First-principles data

Task: estimate the r2SCAN result for N replacing O, plus added H, near the interface of an amorphous Al2O3 layer on amorphous In3GaZn2O8 (2.4 Å into the amorphous In3GaZn2O8 from interface 1) (remark: one site in one model; not checked against measurements).
Answer: Eb(H) referenced to H interstitial 5.3 Å inside a-In3GaZn2O8, bound > 0, EF = EC of a-In3GaZn2O8 0.90 eV